{"compound": "InBN2", "space_group": "P3m1", "method": "TPSS", "electron effective mass [mₑ]": 0.14}
{"compound": "ScGe", "space_group": "Cmcm, No. 63", "system": "(010) slab, t_film = 10.0 Å", "method": "LDA", "work function Φ [eV]": 2.66}
{"compound": "Hf2TiC3", "space_group": "Cmmm, No. 65", "system": "(010) slab, t_film = 6.8 Å", "method": "r2SCAN+rVV10", "work function Φ [eV]": 4.21}
{"compound": "ZrWMo2Si4", "space_group": "Pmm2, No. 25", "system": "tungsten-site scandium, 1/4 substitution", "method": "r2SCAN+SOC", "DOS within ~0.4 eV of EF [states/eV per atom]": 0.405}
{"compound": "low quartz (SiO2)", "system": "(0001) slab, t_film = 9.1 Å", "method": "TPSS", "remark": "doubtful: it includes the strain energy of another functional's geometry", "E_surf [J m⁻²]": 2.38, "experimental value": "SiO2 (quartz, P3121): mean surface energy = 0.78 J/m² (powder)"}
{"compound": "Sb8TeSe4S7", "space_group": "Pm, No. 6", "method": "PBE+D3(BJ)", "formation energy per atom [eV per atom]": -0.31}
{"compound": "LiAg", "space_group": "R-3m, No. 166", "method": "PBE+D3(BJ)", "computed energy band gap [eV]": 0.00}
{"compound": "NbWTa2S6Se2", "space_group": "Pm, No. 6", "method": "PET-MAD-S 1.6 (machine-learned potential)", "remark": "doubtful: it includes the strain energy of another functional's geometry", "formation energy per atom [eV per atom]": -1.07}
{"compound": "Ba3SrF4Cl4", "space_group": "I4mm, No. 107", "method": "PBE", "static relative permittivity": 10.8}
{"compound": "MnPtSe4", "system": "sheet", "method": "WC", "net spin moment [μ_B/atom]": 0.50}
{"compound": "BP", "space_group": "Imm2, No. 44", "system": "phosphorus-site arsenic, -1.2% (110) epitaxial strain, dopant fraction 1/16", "method": "PBEsol", "cell length a [Å]": 3.159, "unit cell dimension b [Å]": 3.223, "lattice constant c [Å]": 4.467, "average distance from the dopant site to its 4 nearest neighbors [Å]": 2.024, "volume change per atom [%]": 0.462}
{"compound": "TiGeO4", "space_group": "P2_1/c, No. 14", "system": "(001) slab, t_film = 7.4 Å", "method": "PBEsol", "electron affinity [eV]": 4.78}